| crystal | symmetry | system | theory | remark | result |
|---|---|---|---|---|---|
| tungsten diphosphide (WP2) | Cmc21 | (100) surface plane, thickness t = 4.7 Å | r2SCAN+SOC | doubtful | density of states within about 0.2 eV of the Fermi energy 0.588 states/eV per atom |
| Mg2La3Au3Sn | Amm2 | (010) surface, 13.1 Å film | BEEF-vdW | - | density of states within about 0.2 eV of the Fermi energy 0.851 states/eV per atom |
| Ni4CaSb2 | P42/mnm | (100) surface plane, thickness t = 11.3 Å | r2SCAN-L | - | density of states within about 0.2 eV of the Fermi energy 0.853 states/eV per atom |
| Ni5Pd7 | - | (100)-cut slab, approx. thickness 11 Å, Au instead of the outermost Ni | BEEF-vdW | - | density of states within about 0.2 eV of the Fermi energy 1.419 states/eV per atom; spin polarisation near the Fermi level -69.34 %; maximum local spin moment 0.851 μB |
| WSTe | F-43m | (001) surface plane, thickness t = 15.2 Å | HSE12s | - | density of states within about 0.2 eV of the Fermi energy 0.530 states/eV per atom |
| Y2MgSe3 | I4/mmm | (110) surface plane, thickness t = 11.2 Å | PBEsol | - | density of states within about 0.2 eV of the Fermi energy 0.402 states/eV per atom |
| ZnCa3Sr | Cm | - | PBEsol | - | density of states within about 0.2 eV of the Fermi energy 1.295 states/eV per atom; Hill shear modulus 7.91 GPa; isotropic Young's modulus in the Voigt–Reuss–Hill (VRH) scheme 20.96 GPa; Poisson's ratio from the Hill-averaged bulk and shear moduli 0.325; longitudinal wave speed cL in a polycrystal 3.499 km/s; speed of sound (shear waves, polycrystal) 1.782 km/s |
| PdHfSi | P-62m | (10-10) surface plane, thickness t = 13.2 Å | rev-vdW-DF2 | - | density of states within about 0.2 eV of the Fermi energy 0.347 states/eV per atom |
| PdLaMg2 | Cmcm | - | optB88-vdW | - | density of states within about 0.2 eV of the Fermi energy 0.576 states/eV per atom |
| nickel monosilicide (NiSi) | - | (001)-cut slab, approx. thickness 11 Å, Hf instead of the outermost Ni | optB88-vdW | - | density of states within about 0.2 eV of the Fermi energy 0.362 states/eV per atom |
| Pt3Hf2Mg2 | R-3m | - | rev-vdW-DF2 | - | density of states within about 0.2 eV of the Fermi energy 0.433 states/eV per atom |
| PtTe5 | Cmmm | (100) surface, 6.2 Å film | MS-B86bl | - | density of states within about 0.2 eV of the Fermi energy 0.589 states/eV per atom |
| Al3CuNi2 | P4/mmm | (110) surface plane, thickness t = 6.1 Å | r2SCAN | - | density of states within about 0.2 eV of the Fermi energy 0.403 states/eV per atom |
| NiZrSi | P63mc | (11-20) surface plane, thickness t = 6.0 Å | LDA | doubtful: the cells may differ in a second way, such as a distortion that only some of them made, so their differences needn't come from the stated change | density of states within about 0.2 eV of the Fermi energy 0.936 states/eV per atom |
| GaRh5Y6 | Immm | (001) surface plane, thickness t = 14.5 Å | vdW-DF-C09 | doubtful | density of states within about 0.2 eV of the Fermi energy 0.691 states/eV per atom |
| Heusler CuNi2Sb | - | - | HSE12s+SOC | - | density of states within about 0.2 eV of the Fermi energy 0.318 states/eV per atom; avg. Fermi velocity vF 9.897 10⁵ m/s |
| Cu7Ag2 | Immm | - | r2SCAN | - | density of states within about 0.2 eV of the Fermi energy 0.266 states/eV per atom |
| Ni3PtCo | I4mm | (110) surface plane, thickness t = 3.6 Å | HSE06 | - | density of states within about 0.2 eV of the Fermi energy 0.264 states/eV per atom; spin polarisation near the Fermi level -21.33 %; maximum local spin moment 2.226 μB |
| Cu3Ag7 | Amm2 | - | r2SCAN | - | density of states within about 0.2 eV of the Fermi energy 0.258 states/eV per atom |
| ZnMg3Ca | P21/m | (010) surface plane, thickness t = 8.5 Å | OFR2 | doubtful | density of states within about 0.2 eV of the Fermi energy 0.491 states/eV per atom |
| Cu2PdY3 | P4/mmm | - | PBEsol | - | density of states within about 0.2 eV of the Fermi energy 0.734 states/eV per atom |
| InZnY2 | P4/mmm | (110) surface plane, thickness t = 12.7 Å | EV93 | - | density of states within about 0.2 eV of the Fermi energy 0.967 states/eV per atom |
| MnBiO4 | Cmmm | (010) surface, 6.7 Å film | r2SCAN+rVV10 | - | density of states within about 0.2 eV of the Fermi energy 0.265 states/eV per atom; spin polarisation near the Fermi level 26.28 %; maximum local spin moment 2.777 μB |
| Sn2V | P6222 | (0001) surface plane, thickness t = 9.7 Å | HSE06 | - | density of states within about 0.2 eV of the Fermi energy 0.369 states/eV per atom; spin polarisation near the Fermi level -50.83 %; maximum local spin moment 2.727 μB |